Computed values

Si, pair made of As on a lattice site and C at an interstitial site (As_Si–C_i), charge 0, spin 1/2, about Cs symmetry, nucleus: Si with 1 C at 1.86 Å and 3 Si at 2.32 to 2.43 Å, 1.86 Å from the atom with the most spin; r²SCAN on HSE06 geometries (remark: sensitive to the k-mesh); net spin within the atom's Voronoi cell: 0.006 electrons